First-principles data

According to transition-state theory on r²SCAN+rVV10, the reaction [C4H9O3P]H* + Ru(EtCp)(dmpd) → [C4H9O3P]Ru(EtCp)* + Hdmpd (Ru(EtCp)(dmpd) = (2,4-dimethylpentadienyl)(ethylcyclopentadienyl)ruthenium) at a full inhibitor layer of butylphosphonic acid (bound by BuPO3H2 + OH* → PC4H10O3* + H2O; 3.4 per nm²) on a-SiO₂ with an OH site density of 4.1 sites/nm² (1.45 nm² cell, gas at 10 Pa) (remark: not checked against measurements; a higher saddle may lie on the way; an unconfirmed saddle; one patch of a glass that a learned potential made; the product can fall back, so it assumes a further step that takes 1 s; the separated products may be too high; the slab has a lower form; with estimated vibrations) has a log10(r_net / s⁻¹) per site at 150 °C, competing reactions neglected of -11.3, a log10(r_net / s⁻¹) per site at 250 °C, competing reactions neglected of -10.0 and a log10(r_net / s⁻¹) per site at 350 °C, competing reactions neglected of -9.4. At the r²SCAN + T-matrix and Boltzmann transport level, a substitutional silicon impurity at the indium site in zinc indium gallium oxide ZnInGaO₄ (R3m) (ordered model, charge +1, no free-carrier scattering, 1e20 defects/cm³, averaged over directions) (remark: this method missed its lab check on dopants that give free carriers; the defect's scattering is probably a little low; the real, disordered material conducts heat much less well) shows a κL (300 K, defect IFC perturbation only) of 22.8 W/(m·K).